{"formula": "aqueous cleavage of the Si-N bond of Si(OPO(OH)2)(OH)2-NHSiH3 (a cluster model of nitride in phosphoric acid) by F⁻", "case": "extra explicit waters: 3, etchant: 1 M, mechanism: associative", "xc": "ωB97M-V/SMD//B3LYP-D4", "remark": "this method missed its lab check", "ΔG of the reactant complex vs. separated reactants (25 °C) [kJ/mol]": -31.9, "ΔG_TS1 referenced to the separate reactants (Si–F bond making and H transfer, T = 25 °C) [kJ/mol]": -4.9, "ΔG of the first intermediate (adduct) vs. separated reactants at 25 °C [kJ/mol]": -38.7, "free energy of the second transition state (2 hydrogen transfers) with respect to the isolated reactants at 25 °C [kJ/mol]": -0.8, "ΔG(IM2) relative to isolated reactants (adduct, T = 25 °C) [kJ/mol]": -43.5, "G(TS3, Si-N breaking) − ΣG(isolated reactants) at 25 °C [kJ/mol]": -34.7}
{"formula": "OH⁻-mediated Ge–Si bond scission in the SiGe model cluster GeF₃-SiH₃ in water", "case": "extra explicit waters: 3, etchant: 1 M, mechanism: associative", "xc": "DLPNO-CCSD(T)/CBS//B3LYP-D4 plus ωB97M-V/SMD solvation", "remark": "this method missed its lab check", "ΔG of the reactant complex vs. separated reactants (25 °C) [kJ/mol]": 34.5, "free energy ΔG of the reaction intermediate referenced to infinitely separated reactants (adduct, 25 °C) [kJ/mol]": -61.7, "Gibbs energy of the second transition state relative to the separated reactants (Ge-O forms, Ge-Si breaks and H transfer, 25 °C) [kJ/mol]": 106.1, "ΔG of the product complex vs. separated reactants (25 °C) [kJ/mol]": -88.6}
{"formula": "aqueous oxidation of the Si-Si bond of SiH3-SiH3 (a cluster model of silicon) by H2O2", "case": "extra explicit H2O: 3, etchant: 1 mol/L, reaction type: multistep oxidation", "xc": "ωB97M-V/SMD//B3LYP-D4", "remark": "this method missed its lab check", "ΔG of the reactant complex vs. separated reactants (25 °C) [kJ/mol]": 27.5, "ΔG_TS1 vs. isolated reactants (Si–O bond making plus 2 H transfers, T = 25 °C) [kJ/mol]": 106.0, "free energy ΔG of the reaction intermediate referenced to infinitely separated reactants (adduct, 25 °C) [kJ/mol]": 106.0, "Gibbs energy at 25 °C of the second activated complex (formation of Si–O, scission of Si–Si and O–O, transfer of hydrogen) taking the separated reactants as zero [kJ/mol]": 137.9, "ΔG of the product complex vs. separated reactants (25 °C) [kJ/mol]": -474.6}
{"formula": "aqueous cleavage of the Ge-Ge bond of GeH3-GeH3 (a cluster model of germanium) by F⁻", "case": "with 3 extra water molecules treated explicitly, 1 mol L⁻¹ etchant, direct pathway involving no adduct", "xc": "ωB97M-V/SMD//B3LYP-D4", "remark": "this method missed its lab check", "ΔG of the reactant complex vs. separated reactants (25 °C) [kJ/mol]": 31.7, "Gibbs energy of the first intermediate relative to the separated reactants (with the bond broken and a new group on the center, 25 °C) [kJ/mol]": 132.4, "Gibbs free energy of the second intermediate (bond cleaved, new group on the central atom) relative to the separated reactants at 25 °C [kJ/mol]": 131.3, "free energy of the H-transfer transition state TS3 relative to the isolated reactants at 25 °C [kJ/mol]": 151.6, "ΔG of the product complex vs. separated reactants (25 °C) [kJ/mol]": 55.6}
{"formula": "the aqueous cleavage of the Si-N bond of Si(OH)2F-NHSiH3 (a cluster model of silicon nitride) by acid hydrolysis with H3O⁺", "case": "3 further explicit waters, etchant at 1 mol/L, associative path", "xc": "PBE0-D3(BJ)/SMD//B3LYP-D4", "remark": "this method missed its lab check", "ΔG of the reactant complex vs. separated reactants (25 °C) [kJ/mol]": 29.1, "relative Gibbs energy of TS1 (Si-O formation, 25 °C, separated reactants taken as zero) [kJ/mol]": 51.1, "ΔG of the first intermediate (adduct) vs. separated reactants at 25 °C [kJ/mol]": 24.0, "free energy of the hydrogen-transfer transition state TS2 with respect to the isolated reactants at 25 °C [kJ/mol]": 19.5, "ΔG(IM2) relative to isolated reactants (adduct, T = 25 °C) [kJ/mol]": 13.7, "G(TS3, Si-N breaking) − ΣG(isolated reactants) at 25 °C [kJ/mol]": 33.2}
{"formula": "OH⁻-mediated Ge–Si bond scission in the SiGe model cluster Ge(GeH₃)₂(OH)-SiH₃ in water", "case": "extra explicit waters: 3, etchant: 1 M, mechanism: associative", "xc": "ωB97M-V/C-PCM//B3LYP-D4", "remark": "this method missed its lab check", "ΔG of the reactant complex vs. separated reactants (25 °C) [kJ/mol]": 12.1, "ΔG_TS1 referenced to the separate reactants (Ge–O bond making and H transfer, T = 25 °C) [kJ/mol]": 28.1, "ΔG of the first intermediate (adduct) vs. separated reactants at 25 °C [kJ/mol]": 28.3, "Gibbs free energy of TS2 (Ge–Si bond cleavage) relative to the separated reactants at 25 °C [kJ/mol]": 72.7, "Gibbs free energy of the second intermediate (bond cleaved, new group on the central atom) relative to the separated reactants at 25 °C [kJ/mol]": 69.6, "free energy of the H-transfer transition state TS3 relative to the isolated reactants at 25 °C [kJ/mol]": 84.8}
{"formula": "the aqueous cleavage of the Si-Br bond of SiH3-Br by acid hydrolysis with H3O⁺", "case": "3 further explicit waters, etchant at 1 mol/L, associative path", "xc": "ωB97M-V/C-PCM//B3LYP-D4", "remark": "this method missed its lab check; probably too high, as the hydronium must stay beside the bond", "ΔG of the reactant complex vs. separated reactants (25 °C) [kJ/mol]": 38.4, "free energy ΔG of the reaction intermediate referenced to infinitely separated reactants (adduct, 25 °C) [kJ/mol]": 53.1, "G_rel of transition state 2 (H transfer and Si–Br bond rupture, 25 °C, zero at the isolated reactants) [kJ/mol]": 61.8, "ΔG of the product complex vs. separated reactants (25 °C) [kJ/mol]": 47.4}
{"formula": "reaction of OH⁻(aq) with the low-k SiOCH model cluster SiF₃-CH₃ that cleaves the Si–C bond", "case": "extra explicit waters: 3, etchant: 1 M, mechanism: associative", "xc": "DLPNO-CCSD(T)/CBS//B3LYP-D4 plus ωB97M-V/SMD solvation", "remark": "this method missed its lab check", "ΔG of the reactant complex vs. separated reactants (25 °C) [kJ/mol]": 33.2, "ΔG_TS1 referenced to the separate reactants (Si–O bond making and H transfer, T = 25 °C) [kJ/mol]": 39.7, "free energy ΔG of the reaction intermediate referenced to infinitely separated reactants (adduct, 25 °C) [kJ/mol]": -43.1, "Gibbs energy of the second transition state relative to the separated reactants (Si-O forms, Si-C breaks and H transfer, 25 °C) [kJ/mol]": 105.2, "ΔG of the product complex vs. separated reactants (25 °C) [kJ/mol]": -149.7}
{"formula": "aqueous cleavage of the Si-O bond of Si(OH)2-O in the ring Si(OH)2O(SiH2O)3 (a cluster model of SiO2) by HF2⁻", "case": "extra explicit waters: 3, etchant: 1 M, mechanism: associative", "xc": "ωB97M-V/C-PCM//B3LYP-D4", "remark": "this method missed its lab check", "ΔG of the reactant complex vs. separated reactants (25 °C) [kJ/mol]": 12.5, "relative Gibbs energy of TS1 (Si-F formation, 25 °C, separated reactants taken as zero) [kJ/mol]": 36.8, "free energy ΔG of the reaction intermediate referenced to infinitely separated reactants (adduct, 25 °C) [kJ/mol]": 25.6, "G_rel of transition state 2 (H transfer and Si–O bond rupture, 25 °C, zero at the isolated reactants) [kJ/mol]": 43.7, "ΔG of the product complex vs. separated reactants (25 °C) [kJ/mol]": 17.1}
{"formula": "Ge–H bond scission by HF₂⁻(aq) in the Ge(GeH₃)(OH)₂-H cluster model of germanium", "case": "extra explicit waters: 3, etchant: 1 M, mechanism: associative", "xc": "ωB97M-V/SMD//B3LYP-D4", "remark": "this method missed its lab check", "ΔG of the reactant complex vs. separated reactants (25 °C) [kJ/mol]": 20.5, "relative Gibbs energy of TS1 (Ge-F formation, 25 °C, separated reactants taken as zero) [kJ/mol]": 50.0, "free energy ΔG of the reaction intermediate referenced to infinitely separated reactants (adduct, 25 °C) [kJ/mol]": 40.9, "ΔG_TS2 (Ge-H breaking + H transfer, T = 25 °C, relative to the free reactants) [kJ/mol]": 113.6, "ΔG of the product complex vs. separated reactants (25 °C) [kJ/mol]": -6.8}
{"formula": "wet chemical oxidation of the Si-Si bond in silicon (cluster model SiH(SiH₃)F-SiH₃) by aqueous HO₂⁻", "case": "extra explicit H2O: 3, etchant: 1 mol/L, reaction type: multistep oxidation", "xc": "ωB97M-V/SMD//B3LYP-D4", "remark": "this method missed its lab check", "ΔG of the reactant complex vs. separated reactants (25 °C) [kJ/mol]": 10.3, "ΔG of the first intermediate (adduct) vs. separated reactants at 25 °C [kJ/mol]": 9.9, "Gibbs energy of the second transition state relative to the separated reactants (Si-O forms and Si-O breaks, 25 °C) [kJ/mol]": 15.5, "Gibbs energy of the second intermediate relative to the separated reactants (with the bond whole, 25 °C) [kJ/mol]": 1.7, "Gibbs energy of the third transition state relative to the separated reactants (Si-O forms and Si-O breaks, 25 °C) [kJ/mol]": 18.0, "Int3 adduct free energy vs. free reactants (25 °C) [kJ/mol]": -36.8}
{"formula": "aqueous cleavage of the Si-Si bond of SiH(NH2)2-SiH3 (a cluster model of silicon-rich nitride) by HF2⁻", "case": "extra explicit waters: 3, etchant: 1 M, mechanism: associative", "xc": "PBE0-D3(BJ)/SMD//B3LYP-D4", "remark": "this method missed its lab check", "ΔG of the reactant complex vs. separated reactants (25 °C) [kJ/mol]": 27.5, "ΔG of the first intermediate (adduct) vs. separated reactants at 25 °C [kJ/mol]": -28.6, "ΔG‡(TS2) with respect to the separated reactants for Si–F bond formation at 25 °C [kJ/mol]": 36.6, "ΔG(IM2) relative to isolated reactants (adduct, T = 25 °C) [kJ/mol]": 0.5, "Gibbs energy of the third transition state relative to the separated reactants (Si-Si breaks, 25 °C) [kJ/mol]": 28.4, "ΔG(isolated reactants → IM3) at 25 °C (bond broken and new group on the center in IM3) [kJ/mol]": -18.6}
{"formula": "water-induced Ge–H bond rupture in Ge(SiH₃)₃–H, a cluster model for SiGe, in aqueous solution", "case": "neat H₂O, direct path not via an adduct, 3 added explicit H₂O", "xc": "ωB97M-V/C-PCM//B3LYP-D4", "remark": "this method missed its lab check", "ΔG of the reactant complex vs. separated reactants (25 °C) [kJ/mol]": 26.7, "free energy barrier measured from the isolated reactants at 25 °C for forming Ge–O and breaking Ge–H with H transfer [kJ/mol]": 219.5, "ΔG of the product complex vs. separated reactants (25 °C) [kJ/mol]": 38.5}
{"formula": "the aqueous cleavage of the Ge-Si bond of Ge(GeH3)2(OH)-SiH3 (a cluster model of SiGe) by F⁻", "case": "3 further explicit waters, etchant at 1 mol/L, direct path with no adduct", "xc": "r2SCAN-D4/SMD//B3LYP-D4", "remark": "this method missed its lab check", "ΔG of the reactant complex vs. separated reactants (25 °C) [kJ/mol]": 21.5, "G_rel of the intermediate after bond scission and attachment of a new group to the center (25 °C, reference: separated reactants) [kJ/mol]": 131.0, "free energy of the hydrogen-transfer transition state TS2 with respect to the isolated reactants at 25 °C [kJ/mol]": 126.1, "ΔG of the product complex vs. separated reactants (25 °C) [kJ/mol]": 38.1}
{"formula": "aqueous-phase hydrolysis of the Si-C linkage by H₃O⁺ in the SiF₃-CH₃ cluster representing a low-κ organosilicate dielectric", "case": "extra explicit waters: 4, etchant: 1 M, mechanism: associative", "xc": "DLPNO-CCSD(T)/CBS//B3LYP-D4 plus ωB97M-V/SMD solvation", "remark": "this method missed its lab check; probably too high, as the hydronium must stay beside the bond", "ΔG of the reactant complex vs. separated reactants (25 °C) [kJ/mol]": 32.5, "ΔG_TS1 referenced to the separate reactants (Si–O bond making and H transfer, T = 25 °C) [kJ/mol]": 89.3, "free energy ΔG of the reaction intermediate referenced to infinitely separated reactants (adduct, 25 °C) [kJ/mol]": 79.5, "Gibbs energy of the second transition state relative to the separated reactants (Si-O forms, Si-C breaks and H transfer, 25 °C) [kJ/mol]": 183.4, "ΔG of the product complex vs. separated reactants (25 °C) [kJ/mol]": -39.4}
{"formula": "the aqueous cleavage of the Si-Si bond of SiH(SiH3)2-SiH3 (a cluster model of silicon) by water", "case": "3 further explicit waters, in pure water, direct path with no adduct", "xc": "ωB97M-V/SMD//B3LYP-D4", "remark": "this method missed its lab check", "ΔG of the reactant complex vs. separated reactants (25 °C) [kJ/mol]": 21.8, "relative Gibbs free energy of transition state 1 at 25 °C (Si–O bond making, Si–Si bond breaking and H transfer, separated reactants = 0) [kJ/mol]": 141.2, "G_rel of the intermediate after bond scission and attachment of a new group to the center (25 °C, reference: separated reactants) [kJ/mol]": 131.1, "ΔG of the product complex vs. separated reactants (25 °C) [kJ/mol]": -32.4}
{"formula": "aqueous oxidation of the Si-Si bond of SiH3-SiH3 (a cluster model of silicon) by peracetic acid", "case": "one-step oxidation, [etchant] = 1 M, 3 extra explicit H2O", "xc": "ωB97M-V/C-PCM//B3LYP-D4", "remark": "this method missed its lab check", "ΔG of the reactant complex vs. separated reactants (25 °C) [kJ/mol]": 32.4, "Gibbs energy of the transition state relative to the separated reactants (2 Si-O bonds form, Si-Si breaks, O-O breaks and H transfer, 25 °C) [kJ/mol]": 133.7, "ΔG of the product complex vs. separated reactants (25 °C) [kJ/mol]": -477.1}
{"formula": "HF₂⁻-mediated Si–O bond scission in the SiO₂ model cluster Si(OH)F₂-OSiH₃ in water", "case": "extra explicit waters: 2, etchant: 1 M, mechanism: associative", "xc": "ωB97M-V/C-PCM//B3LYP-D4", "remark": "this method missed its lab check", "ΔG of the reactant complex vs. separated reactants (25 °C) [kJ/mol]": 14.2, "relative Gibbs energy of TS1 (Si-F formation, 25 °C, separated reactants taken as zero) [kJ/mol]": 16.3, "ΔG of the first intermediate (adduct) vs. separated reactants at 25 °C [kJ/mol]": -7.7, "Gibbs free energy of TS2 (Si–F bond formation and 3 H transfers) relative to the separated reactants at 25 °C [kJ/mol]": 31.5, "ΔG(IM2) relative to isolated reactants (adduct, T = 25 °C) [kJ/mol]": -23.9, "ΔG(TS3, 3 H transfers) vs. separated reactants at 25 °C [kJ/mol]": 19.9}
{"formula": "Si-Si bond cleavage in SiH₂(OH)-SiF₃ (a cluster model of silicon) by HF in aqueous solution", "case": "extra explicit waters: 3, etchant: 1 M, mechanism: associative", "xc": "ωB97M-V/SMD//B3LYP-D4", "remark": "this method missed its lab check", "ΔG of the reactant complex vs. separated reactants (25 °C) [kJ/mol]": 21.6, "ΔG_TS1 vs. isolated reactants (Si–F bond making plus 2 H transfers, T = 25 °C) [kJ/mol]": 30.9, "ΔG of the first intermediate (adduct) vs. separated reactants at 25 °C [kJ/mol]": 14.2, "Gibbs free energy of TS2 (Si–Si bond cleavage) relative to the separated reactants at 25 °C [kJ/mol]": 28.2, "Gibbs free energy of the second intermediate (bond cleaved, new group on the central atom) relative to the separated reactants at 25 °C [kJ/mol]": 15.1, "G_rel of TS3 (Si–O formation + H transfer, 25 °C, zero at isolated reactants) [kJ/mol]": 15.6}
{"formula": "aqueous cleavage of the Si-O bond of SiF3-OGe(OH)3 (a cluster model of SiGe's oxide) by water (helped by H3PO4)", "case": "extra explicit waters: 3, etchant: 1 M, mechanism: associative", "xc": "PBE0-D3(BJ)/SMD//B3LYP-D4", "remark": "this method missed its lab check", "ΔG of the reactant complex vs. separated reactants (25 °C) [kJ/mol]": 22.7, "relative Gibbs energy of TS1 (Si-O formation, 25 °C, separated reactants taken as zero) [kJ/mol]": 31.7, "ΔG of the first intermediate (adduct) vs. separated reactants at 25 °C [kJ/mol]": -2.1, "ΔG‡(TS2) with respect to the separated reactants for Si–O bond formation at 25 °C [kJ/mol]": 32.4, "ΔG(IM2) relative to isolated reactants (adduct, T = 25 °C) [kJ/mol]": 21.4, "free energy of the third transition state (Si-O bond breaking with hydrogen transfer) with respect to the isolated reactants at 25 °C [kJ/mol]": 42.1}
{"formula": "Si–N bond cleavage in the silicon nitride cluster model Si(NHSiH₃)₂(OH)-NHSiH₃ by HF with HCl in aqueous solution", "case": "microsolvated by 3 additional H2O, c(preassociated etchant) = 1 mol/L, associative path", "xc": "PBE0-D3(BJ)/SMD//B3LYP-D4", "remark": "this method missed its lab check", "ΔG of the reactant complex vs. separated reactants (25 °C) [kJ/mol]": -3.9, "ΔG_TS1 vs. isolated reactants (Si–F bond making plus 2 H transfers, T = 25 °C) [kJ/mol]": 36.4, "ΔG of the first intermediate (adduct) vs. separated reactants at 25 °C [kJ/mol]": -9.0, "ΔG(IM2) relative to isolated reactants (adduct, T = 25 °C) [kJ/mol]": -28.6, "G(TS3, Si-N breaking) − ΣG(isolated reactants) at 25 °C [kJ/mol]": -21.4, "ΔG of the product complex vs. separated reactants (25 °C) [kJ/mol]": -63.0}
{"formula": "Ge-H bond cleavage in Ge(SiH₃)₂F-H (SiGe cluster model) by aqueous OH⁻", "case": "extra explicit waters: 3, etchant: 1 M, mechanism: associative", "xc": "LC-ωPBE-D3(BJ)/SMD//B3LYP-D4", "remark": "this method missed its lab check", "ΔG of the reactant complex vs. separated reactants (25 °C) [kJ/mol]": 34.3, "free energy ΔG of the reaction intermediate referenced to infinitely separated reactants (adduct, 25 °C) [kJ/mol]": -5.6, "free-energy change at 25 °C on going from the separated reactants to the second transition state (in which Ge–H breaks and 2 H transfers occur) [kJ/mol]": 98.6, "ΔG of the product complex vs. separated reactants (25 °C) [kJ/mol]": -13.0}
{"formula": "wet-etch step in which aqueous F⁻ breaks the Sc-O bond of the Sc₂O₃ cluster model Sc(OH)F(H₂O)-OSc(OH)₂(H₂O)", "case": "pathway with the entering group first bound to the metal, at 1 M etchant with 3 more explicit waters", "xc": "r2SCAN-D4/SMD//B3LYP-D4", "remark": "this method missed its lab check; includes the metal's uptake of water; the metal may hold too few waters; forms with a further bridge, which can be much lower, were left out", "ΔG of the reactant complex vs. separated reactants (25 °C) [kJ/mol]": -63.9, "relative Gibbs energy of TS1 (Sc-F formation, 25 °C, separated reactants taken as zero) [kJ/mol]": -31.3, "Gibbs free energy of the intermediate (bond intact, new non-water ligand on the metal) relative to the separated reactants at 25 °C [kJ/mol]": -90.5, "Gibbs free energy of TS2 (Sc–O bond cleavage) relative to the separated reactants at 25 °C [kJ/mol]": -46.5, "ΔG of the product complex vs. separated reactants (25 °C) [kJ/mol]": -65.7}
{"formula": "aqueous cleavage of the B-O bond of B(OH)2-OSi(OH)3 (a cluster model of borosilicate glass) by HF with HCl", "case": "microsolvated by 3 additional H2O, c(preassociated etchant) = 1 mol/L, associative path", "xc": "ωB97M-V/C-PCM//B3LYP-D4", "remark": "this method missed its lab check", "ΔG of the reactant complex vs. separated reactants (25 °C) [kJ/mol]": 28.6, "ΔG_TS1 referenced to the separate reactants (B–F bond making and H transfer, T = 25 °C) [kJ/mol]": 36.7, "ΔG of the first intermediate (adduct) vs. separated reactants at 25 °C [kJ/mol]": 27.3, "ΔG(IM2) relative to isolated reactants (adduct, T = 25 °C) [kJ/mol]": 29.6, "G(TS3, B-O breaking) − ΣG(isolated reactants) at 25 °C [kJ/mol]": 32.1, "ΔG of the product complex vs. separated reactants (25 °C) [kJ/mol]": 14.1}